Computed values

Q: What does optB88-vdW give for Ti6Al2N (titanium aluminum nitride) (P-3m1, no. 164)?
A: The DOS within ~0.4 eV of EF is 1.021 states/eV per atom.

Task: estimate the HSE06 hybrid DFT result for the Lu-Pd-Pb compound LuPdPb (P-62m, no. 189).
Answer: DOS within ~0.4 eV of EF 0.314 states/eV per atom